Simulation summary

Formula; Case; Functional; Remark; Result
substrate-free ZrO2 film 7 cation layers thick, cut parallel to the (101) plane of the monoclinic P21/c crystal; before adsorption; r²SCAN+rVV10; "the same calculation in HSE06 missed its lab check; the k-mesh can miss a band edge"; bulk-referenced ionization potential (average of the two surfaces) 6.23 eV
polar o-phase (Pca21) HfO2 (001) film with 6 layers of metal ions and vacuum on both sides; 1×2 slab, polar c axis, 3 added F⁻ at the positive face and as many F on O sites at the negative face per 52 Å² cell; one-shot HSE06 on r²SCAN+rVV10 orbitals and geometries; "not checked against measurements; it may have no barrier to the lower form; only metastable; the k-mesh can miss a band edge"; "ionization energy (IE) of the surface toward which the polarization points 8.38 eV; ionization potential of the negatively polarized surface 8.98 eV; electron affinity χ of the positively poled surface 2.34 eV; EA of the negatively polarized surface 2.94 eV; calculated band-gap energy (counting any surface states) 6.04 eV"
substrate-free Hf0.5Zr0.5O2 film 8 cation layers thick, cut parallel to the (-101) plane of the monoclinic P21/c crystal; alternating planes of hafnium and zirconium, 1 by 2 cell, pristine surfaces; one-shot HSE06 on r²SCAN+rVV10 orbitals and geometries; "not checked against measurements; the k-mesh can miss a band edge"; "average ionization potential of the two surfaces 7.49 eV; mean electron affinity of the two faces 1.68 eV; calculated band-gap energy (counting any surface states) 5.81 eV"